With GGA-PBEsol, we obtain for a P dopant on a Ge site in ordered Sn0.5Ge0.5 (R-3m) (P doping level: 25%) a density of states within about 0.4 eV of the Fermi energy of 0.214 states/eV per atom.

With TPSS, we obtain for the Cd3SSe2 (001) surface (Immm) (t_film = 11.8 Å) a work function φ of 4.99 eV.

Calculations on a Bi dopant on a Sn site (site 3 of 4) in ordered SnS0.75Se1.25 (Cm) (Bi doping level: 25%) with PBE+D3(BJ) yield a length of lattice vector a of 24.62 Å, a b-axis length of 3.791 Å, a cell parameter along the c axis of 6.656 Å, an average distance from the dopant site to its 6 nearest neighbors of 2.837 Å and a change in average atomic volume of 1.869 %.

With HSE06@PBE, we obtain for willemite-II silicon nitride a calculated widest DOS gap near the Fermi level EF of 5.569 eV and a calculated energy of the lowest unoccupied state relative to the highest occupied state of 5.569 eV. When Si3N4 (amorphous) is measured, the band gap is 5.0 eV (approximate value).

With GGA-PBEsol, we obtain for alpha-sodium aluminate an average volume per atom of 9.5 A^3/atom.

With r2SCAN+D3(BJ)-ATM, we obtain for neutral interstitial Se in 3R-gallium selenide ((0001) biaxial strain ε = +2%, 64-atom cell, Se-rich limit) (remark: doubtful: it includes the strain energy of another functional's geometry) an energy of formation of 0.90 eV.

Calculations on Cu3Au-type Ag3In with PBEsol+D3(BJ) (remark: doubtful: the k-mesh, or the interpolation on it, may be too coarse) yield a density of states within about 0.4 eV of the Fermi energy of 0.301 states/eV per atom.

Calculations on ordered Mo0.75W0.25Se0.5Te1.5 (Pmm2) with rev-vdW-DF2 yield an energy relative to the composition-weighted average of Mo2SeTe3 and W2SeTe3 in their Pmm2 forms of 3.736 meV per atom.